First-principles data

We ran HSE12s on Ag<sub>2</sub>CaSe<sub>2</sub> (I4/mmm) and found that its onset energy of strong light absorption (abs. coeff. 10/μm) is 2.022 eV, its reflectance (589 nm) is 34.41 %, its refractive index at 589 nm is 3.738, its Im(ñ) at 589 nm is 0.589, its refractive index at 193 nm is 2.065 and its Im(ñ) at 193 nm is 1.562.

When IrLiRb<sub>2</sub>O<sub>6</sub> (Fm-3m) is calculated with HSE06, the onset energy of strong light absorption (abs. coeff. 10/μm) is 2.072 eV, the reflectance (589 nm) is 38.13 %, the refractive index at 589 nm is 4.135, the Im(ñ) at 589 nm is 0.604, the refractive index at 193 nm is 1.719 and the Im(ñ) at 193 nm is 0.001.